Calculated properties

Crystal, Symmetry, System, Method, Remark, Result, experiment
LuTaO4, Pc, -, HSE06@PBE, -, calculated band gap 5.7 eV, -
hexagonal BAs, "P6₃/mmc, no. 194", -1.5% biaxial strain in the (0001) plane, rev-vdW-DF2, -, calculated band gap 0.0 eV, "unstrained BAs (cubic, F-43m): band gap = 1.81 eV"
monoclinic ZrTa₃Si₄, "Pm, no. 6", -, PET-OMAD-S (machine-learned potential), -, shear modulus (Hill average) 91.45 GPa; Young's modulus (Hill average) 233.4 GPa; Poisson's ratio (Hill average) 0.276; longitudinal speed of sound in a polycrystal 5.446 km/s; transverse speed of sound in a polycrystal 3.028 km/s; elastic Debye temperature 402.4 K, -
tetragonal Li₂TaVO₆, "P4/m, no. 83", -, DFT (PBE), -, calculated band gap 0.8 eV, -
Ti, P6/mmm, -, GFN1-xTB (tight binding), -, lowest optical phonon at the zone centre (negative if imaginary) -35.26 cm⁻¹, -
antiperovskite Sr₃NP, "Pm-3m, no. 221", -, DFT (PBEsol), without LO-TO splitting, highest zone-center phonon frequency 281 cm-1, -
WC-type MoN, "P-6m2, no. 187", -, DFT (PBEsol), without LO-TO splitting, highest zone-center phonon frequency 508 cm-1, -
tetragonal GeSi₅N₈, "I-4, no. 82", "+3% biaxial strain in the (110) plane, other dimensions held", PET-OMAD-S+D3(BJ) (machine-learned potential), -, "energy relative to the unstrained cell 31.33 meV/atom; mean in-plane stress, positive in tension 16.12 GPa", -